Computed values

lanthanum yttrium lutetium oxide (La3Y2LuO9) in #156
functional: PBEsol
modulus of rigidity (Hill average): 37.66 GPa
aggregate Young's modulus Y (VRH): 101.0 GPa
second-order elastic constant C11: 134.2 GPa
second-order elastic constant C12: 84.85 GPa

MgCdTeSe in #9
functional: MACE-MPA-0 (machine-learned potential)
modulus of rigidity (Hill average): 13.94 GPa
aggregate Young's modulus Y (VRH): 37.22 GPa
largest normal-mode wavenumber at the simulation cell's Brillouin-zone center: 254.0 cm^-1
alloy formation enthalpy from the I-42d parent compounds MgCdSe2 and MgCdTe2: 6.957 meV atom⁻¹
Poisson's ratio (Hill): 0.335
speed of sound (longitudinal, polycrystalline): 3.545 km/s

GaPt3Ag12 intermetallic in #229
functional: PET-MAD-S 1.6 (machine-learned potential)
modulus of rigidity (Hill average): 31.83 GPa
aggregate Young's modulus Y (VRH): 86.54 GPa
largest normal-mode wavenumber at the simulation cell's Brillouin-zone center: 169.8 cm^-1
alloy formation enthalpy from the Pm-3m parent compounds PtAg3 and GaAg3: -13.19 meV atom⁻¹
Poisson's ratio (Hill): 0.359
speed of sound (longitudinal, polycrystalline): 3.469 km/s

Al3GaSb3As in R3m
functional: PET-MAD-S 1.6 (machine-learned potential)
modulus of rigidity (Hill average): 29.89 GPa
aggregate Young's modulus Y (VRH): 75.69 GPa
largest normal-mode wavenumber at the simulation cell's Brillouin-zone center: 338.7 cm^-1
alloy formation enthalpy from the P-43m parent compounds Al3GaSb4 and Al3GaAs4: 22.36 meV atom⁻¹
Poisson's ratio (Hill): 0.266
Vickers hardness predicted by an empirical model: 4.513 GPa